DFT results

ordered Li2SiTe0.5Se2S0.5 (Cm, no. 8)
functional: PET-OMat-S+D3(BJ) (machine-learned potential)
bulk modulus: 34 GPa

Ca3Bi2Sb (P63/mcm)
functional: MACE-MPA-0 (machine-learned potential)
bulk modulus: 37 GPa